Within r²SCAN, NiPdSb (P4/nmm, #129) is found to have an interband ε2 (0.5 eV) of 31, an interband ε2 (0.75 eV) of 53, an interband ε2 (1 eV) of 33, an interband ε2 (1.25 eV) of 20, an interband ε2 (1.5 eV) of 16 and an interband ε2 (2 eV) of 11.
Within r²SCAN, Ba2Pd3As3 (Immm) is found to have an interband ε2 (3 eV) of 7.8 and an interband ε2 (5 eV) of 7.1.
Ca$_{3}$YAg$_{4}$ (P4/mmm, #123) was studied in r²SCAN, where its interband ε2 (0.5 eV) equals 44, its interband ε2 (0.75 eV) equals 20, its interband ε2 (1 eV) equals 9.8, its interband ε2 (1.25 eV) equals 6.0, its interband ε2 (1.5 eV) equals 5.3 and its interband ε2 (2 eV) equals 7.6.
RuOF (P2$_{1}$/c, #14) was studied in r²SCAN, where its interband ε2 (3 eV) equals 5.1 and its interband ε2 (5 eV) equals 2.4.
La$_{3}$Ge$_{2}$Cl (Immm, #71) was studied in r²SCAN, where its interband ε2 (0.5 eV) equals 28, its interband ε2 (0.75 eV) equals 20, its interband ε2 (1 eV) equals 16, its interband ε2 (1.25 eV) equals 13, its interband ε2 (1.5 eV) equals 11 and its interband ε2 (2 eV) equals 8.8.
Within r²SCAN, MgPd$_{12}$Ag$_{3}$ (P4/mmm, #123) is found to have an interband ε2 (3 eV) of 9.8 and an interband ε2 (5 eV) of 4.7.
Within r²SCAN, SrAgAuIn (R3m, #160) is found to have an interband ε2 (3 eV) of 5.3 and an interband ε2 (5 eV) of 4.0.
SrGaSn2 (C2/c) was studied in r²SCAN, where its interband ε2 (3 eV) equals 14 and its interband ε2 (5 eV) equals 5.3.
Y$_{7}$S$_{8}$ (Fm$\bar{3}$m, #225) was studied in r²SCAN, where its interband ε2 (0.5 eV) equals 13, its interband ε2 (0.75 eV) equals 8.3, its interband ε2 (1 eV) equals 5.0, its interband ε2 (1.25 eV) equals 2.4, its interband ε2 (1.5 eV) equals 1.3 and its interband ε2 (2 eV) equals 1.0.
La$_{2}$IrPdCu (P4/nmm, #129) was studied in r²SCAN, where its interband ε2 (3 eV) equals 15 and its interband ε2 (5 eV) equals 7.7.
LiYCu$_{2}$As$_{2}$ (P$\bar{3}$m1, #164) was studied in r²SCAN, where its interband ε2 (0.5 eV) equals 0.81, its interband ε2 (0.75 eV) equals 6.0, its interband ε2 (1 eV) equals 13, its interband ε2 (1.25 eV) equals 18, its interband ε2 (1.5 eV) equals 19 and its interband ε2 (2 eV) equals 16.
Within r²SCAN, YAu4Ge2 (Cmmm) is found to have an interband ε2 (3 eV) of 13 and an interband ε2 (5 eV) of 6.2.
LaRhCu4 (Cmmm) was studied in r²SCAN, where its interband ε2 (0.5 eV) equals 58, its interband ε2 (0.75 eV) equals 56, its interband ε2 (1 eV) equals 24, its interband ε2 (1.25 eV) equals 21, its interband ε2 (1.5 eV) equals 32 and its interband ε2 (2 eV) equals 26.
In$_{8}$Se (I4/mmm, #139) was studied in r²SCAN, where its interband ε2 (0.5 eV) equals 145, its interband ε2 (0.75 eV) equals 107, its interband ε2 (1 eV) equals 87, its interband ε2 (1.25 eV) equals 57, its interband ε2 (1.5 eV) equals 39 and its interband ε2 (2 eV) equals 24.
half-Heusler ErAuPb was studied in r²SCAN, where its interband ε2 (3 eV) equals 14 and its interband ε2 (5 eV) equals 7.4.
La$_{2}$Cu$_{2}$Ge$_{3}$ (Cmcm, #63) was studied in r²SCAN, where its interband ε2 (3 eV) equals 16 and its interband ε2 (5 eV) equals 11.
Within r²SCAN, TiMo$_{8}$ (I4/mmm, #139) is found to have an interband ε2 (3 eV) of 23 and an interband ε2 (5 eV) of 19.
Ca$_{3}$Ni$_{3}$Cu (Cmcm, #63) was studied in r²SCAN, where its interband ε2 (3 eV) equals 9.8 and its interband ε2 (5 eV) equals 3.6.
YPt$_{2}$Al (P6$_{3}$/mmc, #194) was studied in r²SCAN, where its interband ε2 (0.5 eV) equals 66, its interband ε2 (0.75 eV) equals 58, its interband ε2 (1 eV) equals 33, its interband ε2 (1.25 eV) equals 21, its interband ε2 (1.5 eV) equals 19 and its interband ε2 (2 eV) equals 11.
LaY$_{2}$HfN$_{4}$ (P2/m, #10) was studied in r²SCAN, where its interband ε2 (0.5 eV) equals 0.12, its interband ε2 (0.75 eV) equals 1.5, its interband ε2 (1 eV) equals 1.3, its interband ε2 (1.25 eV) equals 0.45, its interband ε2 (1.5 eV) equals 0.28 and its interband ε2 (2 eV) equals 0.65.
LaSc$_{2}$Cu$_{9}$ (P6$_{3}$/mmc, #194) was studied in r²SCAN, where its interband ε2 (3 eV) equals 11 and its interband ε2 (5 eV) equals 6.6.
Within r²SCAN, vanadium metal (Fd$\bar{3}$m, #227) is found to have an interband ε2 (0.5 eV) of 45, an interband ε2 (0.75 eV) of 43, an interband ε2 (1 eV) of 44, an interband ε2 (1.25 eV) of 49, an interband ε2 (1.5 eV) of 51 and an interband ε2 (2 eV) of 48.
SrAg6Zn2 (P4/mmm) was studied in r²SCAN, where its interband ε2 (0.5 eV) equals 154, its interband ε2 (0.75 eV) equals 61, its interband ε2 (1 eV) equals 40, its interband ε2 (1.25 eV) equals 21, its interband ε2 (1.5 eV) equals 15 and its interband ε2 (2 eV) equals 7.3.
Within r²SCAN, Ti$_{3}$B$_{3}$N (Cmcm, #63) is found to have an interband ε2 (3 eV) of 12 and an interband ε2 (5 eV) of 8.9.
Mg$_{4}$RhCu (I422, #97) was studied in r²SCAN, where its interband ε2 (3 eV) equals 9.6 and its interband ε2 (5 eV) equals 3.4.
CrNiAs (P$\bar{6}$2m, #189) was studied in r²SCAN, where its interband ε2 (3 eV) equals 12 and its interband ε2 (5 eV) equals 8.4.
Ti$_{2}$MoTc$_{3}$ (P4/mmm, #123) was studied in r²SCAN, where its interband ε2 (3 eV) equals 32 and its interband ε2 (5 eV) equals 16.
Within r²SCAN, Pd$_{4}$Te (Fdd2, #43) is found to have an interband ε2 (3 eV) of 12 and an interband ε2 (5 eV) of 5.6.
Mo$_{3}$B$_{2}$ (P4/mbm, #127) was studied in r²SCAN, where its interband ε2 (0.5 eV) equals 120, its interband ε2 (0.75 eV) equals 74, its interband ε2 (1 eV) equals 45, its interband ε2 (1.25 eV) equals 46, its interband ε2 (1.5 eV) equals 42 and its interband ε2 (2 eV) equals 23.
Y$_{4}$PI$_{5}$ (C2/m, #12) was studied in r²SCAN+rVV10, where its interband ε2 (3 eV) equals 2.2 and its interband ε2 (5 eV) equals 5.5.
Within r²SCAN, InGaSn (I4mm) is found to have an interband ε2 (0.5 eV) of 225, an interband ε2 (0.75 eV) of 91, an interband ε2 (1 eV) of 64, an interband ε2 (1.25 eV) of 49, an interband ε2 (1.5 eV) of 40 and an interband ε2 (2 eV) of 18.
Within r²SCAN, Ba$_{2}$RhPtGe (P4/nmm, #129) is found to have an interband ε2 (3 eV) of 10 and an interband ε2 (5 eV) of 5.6.